Simulation summary

formula  symmetry  system  theory  result
BeCs2I4  Pnma, No. 62  -  r2SCAN+rVV10  mean atomic volume 42.7 A^3/atom
Mg5V4O9  P-31m  -  r2SCAN  G-modulus 116 GPa; Young's modulus E 285 GPa
Mo2Be3Si  P4332  (110) surface  r2SCAN  work function Φ 4.82 eV
ScCaS2  R-3m, No. 166  compare: mixture  LDA  volume in the local-density approximation 18.63 A^3/atom; LDA formation energy -2.179 eV/atom